First-principles data

CH2C(CH2)C(CH2)CH2 adsorbed on Ru/Si-terminated CsCl-type RuSi(110) | rev-vdW-DF2 | net Bader charge on the adsorbate -0.55 e | work function change on adsorption (one adsorbate per 0.97 nm²) -0.71 eV | highest harmonic wavenumber of the adsorbate 3100 cm-1
bare Cu(111), Si atom (in ISi; bonded to I, and to 3 Cu of the surface) of reacted SiI4 (split into ISi (on Cu) and 3 × I (on Cu)), coverage 1.14 per nm² | r2SCAN ΔSCF on r2SCAN+rVV10 geometries (remark: not checked against measurements; other products may be lower) | core-level Si 2p3/2 binding-energy shift (relative to Si bonded to 4 I in gaseous SiI4, after adding the adsorbate-free surface's work function) -4.58 eV | initial-state part of the Si 2p3/2 shift (relative to Si bonded to 4 I in gaseous SiI4, after adding the adsorbate-free surface's work function) -1.71 eV | final-state (screening) part of the Si 2p3/2 shift (relative to Si bonded to 4 I in gaseous SiI4, after adding the adsorbate-free surface's work function) -2.87 eV
the aqueous reaction H3PO4 + H8O7Si5 (SMILES O[Si]12O[SiH2]O[SiH](O[SiH2]O1)O[SiH2]O2) → H11O11PSi5 (SMILES O=P(O)(O)O[Si]1(O)O[SiH2]O[SiH](O[SiH2]O)O[SiH2]O1), undissociated molecules at 1 mol/L in pure water, no explicit solvent | ωB97M-V/SMD//B3LYP-D4 (remark: checked against only a few measurements) | Gibbs energy of reaction at 25 °C 17.3 kJ/mol | electronic energy of reaction -40.1 kJ/mol
gas-phase dissociation FeCpH → FeH + Cp | CCSD(T)//ωB97X-D3(BJ) (remark: not checked against measurements; spin-contaminated) | bond dissociation energy at 0 K 4.07 eV
bcc-Mo(110)/rs-TaN(111)/bcc-Mo(110) with an N-terminated, 7-atomic-layer TaN film, bottom-up layer order, 6:5:6 surface meshes in the common cell, largest strain 0.9%, in-plane misorientation of close-packed rows 19° between layers 1 and 2 and 19° between layers 2 and 3 | RPBE (remark: the same calculation in r2SCAN missed its lab check; an idealized interface) | work of adhesion (between the TaN and the upper Mo) 1.92 J/m²
the reactant complex of the gas-phase reaction MoOCl4 + SiH(OSiH3)3 → MoO(Si(OSiH3)3)Cl3 + HCl, singlet; second reactant: a molecular model of a hydride; surface modeled: silica | ωB97X-D3(BJ) | H-Cl distance (bond that the reaction forms) 2.87 Å | H-Cl Mayer bond order (bond that the reaction forms) 0.00
hafnon (hafnium orthosilicate), Si antisite on the Hf site, q = +1, S = 1/2, approximately C1 symmetry | r2SCAN on HSE06 geometries (remark: a lower, rearranged state exists) | net spin on all the Hf atoms -0.01 electrons | net spin on all the O atoms 1.04 electrons | net spin on all the Si atoms -0.02 electrons
gas-phase CH3OH activation by Ir(acac)(CO) via oxidative addition to form IrH(CH3O)(acac)(CO), acac: acetylacetonate | PBE0-D3(BJ)//ωB97X-D3(BJ) (remark: the same calculation in ωB97M-V missed its lab check on activation energies) | activation enthalpy at 298 K (from separated reactants, singlet path) -55.6 kJ/mol
gas-phase dissociative ionization e⁻ + CF3C≡CH → CF3CC⁺ (rearranged) + H + 2 e⁻, parent molecule: 3,3,3-trifluoropropyne | CCSD(T)//ωB97X-D3(BJ) | thermochemical threshold energy at 0 K 15.90 eV
[Ru(H2O)6]²⁺ + NH2OH ⇌ [Ru(NH2OH)(H2O)5]²⁺ + H2O in water, ligand, in any protonation state: hydroxylamine | LC-ωPBE-D3(BJ)/SMD//B3LYP-D4 with no outer waters (remark: the same calculation in ωB97M-V/SMD missed its lab check; the method's mean absolute error on like measurements is 8.8 log units) | log10 of the binding constant at 25 °C 10.0
SiH4 adsorbed on Si(100)-(2×1), with one NH2 and one H on each dimer, and every NH2 on the same side of the row, coverage 0.85 per nm², intact | rev-vdW-DF2//r2SCAN+rVV10 (remark: not checked against measurements) | adsorption energy (negative if bound) -0.19 eV
amorphous In-Ga-Zn oxide (In:Ga:Zn = 2:1:1), O atom (neighbours Ga at 1.88 Å (which has 4 O), Zn at 1.94 Å (4 O), Zn at 2.03 Å (4 O), Ga at 2.23 Å (5 O)), defect-free, quenched sample 1, 1 eV broadening, energy scale calibrated to ZnO's measured peak | LAK with a full core hole on r2SCAN geometries (remark: not checked against measurements; a learned potential made the glass) | peak cross-section of the O K-edge absorption (1st of 2 peaks) 1.27 Mb | peak cross-section of the O K-edge absorption (2nd of 2 peaks) 1.10 Mb
Nb4O5 (P42/nmc) | optB88-vdW//rev-vdW-DF2 (remark: not checked against measurements; open d shells are described poorly without a U) | harmonic enthalpy of formation at 298 K (from solid Nb and O2 gas at 1 bar) -2.400 eV/atom
Sc-for-Hf substitution at the (010)-plane 180° ferroelectric domain wall in o-phase (Pca2_1) HfO2, tetragonal mode in antiphase across the wall, in-register polar layers (Pbca-like), -1 charge state, defect position (0, 0, 0) in nonpolar parent cell units, one defect every 53 Å² of wall, wall motion via oxygen crossing the cation layer | PBEsol on r2SCAN+rVV10 geometries (remark: not checked against measurements; uncorrected for its images' field, which can attract the wall) | barrier for the wall to step through the defect (easier direction) 0.877 eV | barrier for the wall to step through the defect (harder direction) 0.883 eV | highest overall climb for the wall to pass the defect (easier direction) 0.877 eV | highest overall climb for the wall to pass the defect (harder direction) 0.883 eV
MgO (Fm-3m), Au on Mg's site, charge +1, 2 unpaired electrons, no free-carrier scattering, 1e20 defects/cm³ | HSE06 (partly with r2SCAN force constants) + T-matrix and Boltzmann transport (remark: the same calculation in r2SCAN missed its lab check on dopants that give free carriers; leaves out scattering by the defect's spin or reorientation) | mean phonon-defect scattering rate from the mass change alone (2 THz) 13 ns⁻¹ | mean phonon-defect scattering rate from the mass change alone (3 THz) 570 ns⁻¹ | mean phonon-defect scattering rate from the mass change alone (4 THz) 170 ns⁻¹ | mean phonon-defect scattering rate from the mass change alone (6 THz) 46 ns⁻¹ | mean phonon-defect scattering rate from the mass change alone (8 THz) 26 ns⁻¹ | mean phonon-defect scattering rate from the mass change alone (12 THz) 22 ns⁻¹
MoO2Cl* → MoO2* + Cl* on the Si-terminated Mo3Si(110) surface | optB88-vdW//rev-vdW-DF2 (remark: this method puts whole depositions too far uphill) | reaction energy (each species adsorbed separately) -0.08 eV
elementary step Rh(CH2CHCH2)(CO)2* → Rh(CH2CHCH2)(CO)* + CO* on Si-terminated RhSi(011) in the MnP structure (b < a < c setting) | harmonic transition-state theory on r2SCAN+rVV10//rev-vdW-DF2 (remark: the same calculation in rev-vdW-DF2 missed its lab check on barriers) | log10 of the forward rate constant in s⁻¹ (200 °C) 7.6 | log10 of the forward rate constant in s⁻¹ (300 °C) 8.6 | log10 of the forward rate constant in s⁻¹ (400 °C) 9.4 | log10 of the backward rate constant in s⁻¹ (300 °C, per site at unit coverages) 5.9 | log10 of the reaction probability per collision from the gas (300 °C) 0.0
F/NH-terminated β-Si3N4(0001) (6.0 F/nm², 6.0 NH/nm²), etch step (*N)SiF3 + *Si-F → *N-*Si + SiF4(g), where the two that stay were already bonded before the step (SiF4 leaving, with a neighbour's F; once the site has reacted with 2 HF), 1.50 nm^2 surface supercell | r2SCAN+rVV10 (remark: the saddle covers only part of the step) | zero-point correction to the activation barrier -0.04 eV
Ru(CH3C(O)CC(CH3)O)(acac)2 adsorbed on Al-terminated RuAl(100), acac: acetylacetonate | r2SCAN+rVV10//rev-vdW-DF2 (remark: the same calculation in rev-vdW-DF2 missed its lab check; close to its periodic image, so may depend on the cell's size) | formation energy (against Ru(s), CH4(g), H2O(g) and H2(g)) 13.28 eV
LaPt (Cmcm), J ∥ [100] on (001), single crystal, Fuchs-Sondheimer-type diffuse surfaces with p = 0 | r2SCAN + a Boltzmann size-effect model (remark: not checked against measurements; its bulk resistivity comes from a calculation that missed its lab check) | thin-film resistivity at 295 K (5 nm thick) 29.9 μΩ cm | thin-film resistivity at 295 K (10 nm thick) 24.4 μΩ cm | thin-film resistivity at 295 K (20 nm thick) 21.7 μΩ cm
the gas-phase reaction Pb(NEt2)4 → Pb(NEt2)3 + NEt2 | a collision-limit estimate on PBE0-D3(BJ) (remark: not checked against measurements; at the collision or kT/h limit) | log10 of an upper bound on the high-pressure rate constant in s⁻¹ (400 °C) 13.1
freestanding HfO2 membrane with (110) faces and 8 cation layers, derived from the monoclinic P21/c polymorph, with 5 adsorbed H2O per face in a 38 Å² surface unit cell | r2SCAN on r2SCAN+rVV10 geometries (remark: not checked against measurements) | energy relative to the bulk monoclinic (P21/c) phase and free H2O at 0 K -253.9 meV per cation
GaN (P63mc), ordered alloy with Be on 1 of 8 Ga sites, wurtzite structure, neutral Ga7BeN8 cell of symmetry P3m1, in tension along [0001], other stresses relaxed | r2SCAN | transverse strain (perpendicular to the load and to [2-1-10], at 9.7% tensile strain) -1.4 % | transverse strain (perpendicular to the load and to [2-1-10], at 10% tensile strain) -1.1 % | transverse strain (perpendicular to the load and to [2-1-10], at 12.5% tensile strain) -1.1 %
P21/c Hf0.5Zr0.5O2 with 3.12% of the cations replaced by Be, charge-balanced by O vacancies at 1.56% site concentration, zero stress, one Zr16Hf15BeO63 special quasirandom structure (SQS) | r2SCAN+rVV10 | effective coordination number of Be 3.0 | mean bond length of Be 1.573 Å | effective coordination number of Hf 6.6 | mean bond length of Hf 2.123 Å | effective coordination number of Zr 6.6 | mean bond length of Zr 2.136 Å
In-Ga-Zn oxide (amorphous, 1:1:2 metal atomic ratio), O atom (bonded to 2 In and 2 Zn; 3.91 Å from the defect) at an O vacancy holding two H (charge 0; as two H on metals; the missing O was bonded to 1 In, 1 Ga and 2 Zn; nearest metals In at 1.9 Å, Zn at 2.4 Å, Zn at 2.4 Å, Ga at 2.7 Å and Zn at 3.4 Å) | HSE06 on r2SCAN geometries (remark: such values missed their lab check; a learned potential made the glass; includes a lasting rearrangement of the glass) | quadrupole coupling C_Q of ¹⁷O -3.02 MHz
an isolated pair of neutral Na and Ga atoms, lowest electronic state found, classical scattering by the repulsive part of the potential, by centre-of-mass energy | scalar-relativistic PBE0 (remark: not checked against measurements) | momentum-transfer cross section (at 100 eV) 2.82 Å² | momentum-transfer cross section (at 300 eV) 1.67 Å² | momentum-transfer cross section (at 1000 eV) 0.795 Å² | momentum-transfer cross section (at 3000 eV) 0.363 Å²
Al2O3 on cation-terminated In0.5Ga0.5As(001), Al atom (bonded to 4 O at 1.79 to 1.84 Å; 2.2 Å from the defect's centre; 4.6 Å into the amorphous Al2O3 from the interface) at an O vacancy (charge +2; 4.5 Å into the amorphous Al2O3 from the interface) in a stack | HSE06 (remark: one small model of the interface; the alloy is an ordered stand-in) | intrinsic-atomic-orbital (IAO) charge of Al (ground state) 1.37 e
the reaction CNH* → NH* + C* on Al-terminated θ-CuAl2(001) | RPBE//rev-vdW-DF2 | activation barrier from the adsorbed reactant 0.97 eV
gas-phase dissociative electron attachment e⁻ + HfCp2Me2 → HfCpMe2⁻ + Cp | ωB97M-V//ωB97X-D3(BJ) (remark: not checked against measurements) | thermochemical threshold energy at 0 K 4.28 eV
reaction Ir(C2H4)2(acac)* → Ir(CH3C(O)CC(CH3)O)(C2H4)2* + H* on Ir(111), acac: acetylacetonate | harmonic transition-state theory on rev-vdW-DF2 (remark: this method missed its lab check on barriers; it probably has a faster way to split) | log10 of the forward rate constant in s⁻¹ (200 °C) 8.8 | log10 of the forward rate constant in s⁻¹ (300 °C) 9.7 | log10 of the forward rate constant in s⁻¹ (400 °C) 10.4 | log10 of the backward rate constant in s⁻¹ (300 °C, per site at unit coverages) 4.0 | log10 of the reaction probability per collision from the gas (300 °C) 0.0
molybdenum (Im-3m), Mo-site Cu impurity at the mixed dislocation (b = 1/2⟨111⟩, character angle 71°), Burgers vector b = 1/2⟨111⟩, ξ = ⟨111⟩, glide on (110), linear defect density of 1 per 8.1 Å | PBEsol (remark: the same calculation in r2SCAN missed its lab check in other metals) | binding energy to the dislocation (positive if they attract) 1.03 eV
gas-phase reaction GeMe3(NEtMe) → GeHMe3 + MeN=CHMe | ωB97M-V//PBE0-D3(BJ) (remark: not checked against measurements) | activation enthalpy at 298 K (one step) 311.6 kJ/mol | Gibbs energy of activation at 298 K and 1 bar (one step) 311 kJ/mol | Gibbs energy of activation at 500 K and 1 bar (one step) 311 kJ/mol | Gibbs energy of activation at 700 K and 1 bar (one step) 310 kJ/mol